Computed values

crystal & system & method & Bader charge on B for defect charge state q = +1 [e] \\
\hline
magnesium aluminum oxide spinel & substitutional boron on the magnesium site & DFT-r2SCAN & 2.40 \\